The (100) facet of intermetallic MoNi5 (Cmmm, no. 65) (thickness t = 5.3 Å) was studied in r2SCAN, where its theoretical band gap equals 0.00 eV. Within PBEsol, cobalt on the iridium site (CoIr) in intermetallic IrRh (R-3m, no. 166) (1 of 16 replaced) is found to have a density of electronic states g(E) within roughly 0.4 eV on either side of the Fermi level of 1.149 states/eV per atom, a spin polarization around the Fermi energy of -1.69 % and a highest spin magnetic moment among all atomic sites of 1.495 μ_B. Lead on the aluminum site (PbAl) (site 6 of 6) in Al6N2P3As (Cm, no. 8) (1 of 18 replaced) was studied in PET-OMAD-S (machine-learned potential), where its substitutional energy equals 3.00 eV. The (110) facet of intermetallic ZrRhCuIn (F-43m, no. 216) (thickness t = 9.1 Å) was studied in r²SCAN+D3(BJ), where its density of electronic states g(E) within roughly 0.2 eV on either side of the Fermi level equals 0.641 states/eV per atom. Within r2SCAN, selenium on the sulfur site (SeS) (site 1 of 2) in Sc6Ge2PS3 (P-1, no. 2) (1 of 9 replaced) is found to have a substitutional energy of 0.51 eV. Mg2PbSnSe4 (Pmm2) was studied in r²SCAN+SOC, where its theoretical largest eigenvalue gap in the neighborhood of the Fermi level equals 0.680 eV and its theoretical gap between the highest occupied and lowest unoccupied levels equals 0.680 eV. Cadmium on the magnesium site (CdMg) (site 1 of 3) in intermetallic Mg3Zr2Ga3 (Pmmm, no. 47) (1 of 12 replaced) was studied in LDA (remark: doubtful: it includes the strain energy of another functional's geometry), where its substitutional energy equals -0.22 eV. Within HSEsol, intermetallic Zn12In (C2/m, no. 12) is found to have a density of electronic states g(E) within roughly 0.4 eV on either side of the Fermi level of 0.293 states/eV per atom. Within r²SCAN+rVV10, copper on the rhodium site (CuRh) in intermetallic FeRh2In (Fm-3m, no. 225) (1 of 16 replaced) (remark: doubtful: it includes the strain energy of another functional's geometry) is found to have a substitutional energy of 1.07 eV. The (010) facet of CoPS (P21/c, no. 14) (thickness t = 13.4 Å) was studied in r2SCAN, where its surface energy σ equals 1.55 J m⁻². Within r2SCAN, the (100) facet of calcium magnesium antimonide (CaMgSb) (I4/mmm, no. 139) (thickness t = 6.6 Å) is found to have a density of electronic states g(E) within roughly 0.2 eV on either side of the Fermi level of 0.392 states/eV per atom. Fe2P-type Pt2Ge was studied in r²SCAN+SOC, where its density of electronic states g(E) within roughly 0.4 eV on either side of the Fermi level equals 0.238 states/eV per atom.